First-principles data

crystal, symmetry, functional, result
Ni₃Mn₂Sb₂, "I4̄2d, No. 122", DFT-r2SCAN, maximum magnetic moment on an individual atom 3.87 μ_B; volume magnetization μ_0M 0.91 T; absolute DOS spin polarization at E_F 2 %; energy advantage of parallel spin alignment over the best alternative arrangement 54 meV per magnetic atom
SnHfBa₃S₇, "P6₃, No. 173", r²SCANh, mean atomic volume 30 Å^3/atom